Computed values

With one-shot HSE06 on r2SCAN+rVV10 orbitals and geometries, we obtain for a free-standing (-111) film of 6 cation layers cut from monoclinic (P21/c) HfO2 (with 2 H2O taken up on each face, doped with 2 N for O and 1 O vacancy per 44 Å² cell, dopants in the middle layers) (remark: not checked against measurements) a solution energy with NH3 consumed and H2O released of 3.044 eV per N.